Simulation summary

According to r²SCAN, N segregated at the Σ9 (114)[1-10] symmetric tilt grain boundary in bcc Mo (one impurity atom per 0.84 nm²) (remark: not checked against measurements) has an interstitial-solute surface segregation energy, bulk Mo reference, as-cleaved solute position (negative for favorable segregation) of -2.27 eV.